## ordered Cd0.5Zn0.5Te0.5Se0.5 (space group Cc)
r²SCAN and r²SCAN+rVV10 results
remark: signs depend on the cell's orientation
Pockels coefficient (r21): 0.13 pm/V
Pockels coefficient (r53): 0.12 pm/V
Pockels coefficient (r33): 0.00 pm/V
Pockels coefficient (r62): 0.00 pm/V